DFT results

r2SCAN+rVV10 run on Ni2AuCuSn4 (P-3m1) finished: density of electronic states g(E) within roughly 0.2 eV on either side of the Fermi level = 0.395 states/eV per atom
HSE06 hybrid DFT run on AuZn2Sn (P4/mmm), with the lattice vectors of AuZn2Ag finished: density of electronic states g(E) within roughly 0.2 eV on either side of the Fermi level = 0.268 states/eV per atom
HSE06 hybrid DFT run on Ca2Ti2S3O3 (Fmm2) (remark: doubtful) finished: hole effective mass (harmonic mean over directions) = 0.472 m_e
DFT-LDA run on B6NP5 (Pmm2) finished: theoretical minimum vertical band gap = 0.881 eV
DFT (PBEsol) run on TaWNiAl (F-43m) finished: softest optical mode frequency at q = 0 (negative if unstable) = 157.2 cm⁻¹
MACE-MPA-0 (machine-learned potential) run on calcium hafnium sulfide (R-3) (remark: without LO-TO splitting) finished: highest phonon wavenumber at q = 0 (without LO–TO splitting) = 329 cm⁻¹
vdW-DF-C09 run on AgZn2AlSe4 (Pm) finished: E_form = -0.52 eV atom⁻¹
DFT (PBEsol) run on LiNbIrAl (F-43m) finished: atomic volume = 14.3 Å^3/atom
DFT (PBEsol) run on CaMgPd2Si2 (P-3m1) finished: E_form = -0.70 eV atom⁻¹
SevenNet-0 (machine-learned potential) run on NbAu2Co (P4/mmm) (remark: doubtful: it relaxed to a cell whose proportions differ from the given one's by over 8%; without LO-TO splitting) finished: highest phonon wavenumber at q = 0 (without LO–TO splitting) = 176 cm⁻¹
LDA (VWN) run on MoNi7 (Fm-3m) finished: density of electronic states g(E) within roughly 0.2 eV on either side of the Fermi level = 1.347 states/eV per atom, highest spin moment of any atom = 0.001 μB
DFT (PBEsol) run on Ag9Cu (C2/m), +2% uniaxial strain along [001] finished: density of electronic states g(E) within roughly 0.2 eV on either side of the Fermi level = 0.243 states/eV per atom, elastic strain energy = 1.499 meV/atom, uniaxial stress (+ tensile, − compressive) = 1.408 GPa
HSE06+D3 run on SeOH2 (Pca2_1), P = 4.5 GPa finished: atomic volume = 10.4 Å^3/atom
HSE12s run on Rh5Pt (P-62m) finished: density of electronic states g(E) within roughly 0.2 eV on either side of the Fermi level = 1.266 states/eV per atom
HSE06 hybrid DFT run on RbAlP (C2/m), under uniaxial strain of +0.8% in the [010] direction finished: distance from Rb to its farthest first-shell neighbor = 3.987 Å, avg. transverse strain ε_T = -0.183 %
WC run on LuSc2InN4 (P2/m) finished: hole effective mass (harmonic mean over directions) = 0.351 m_e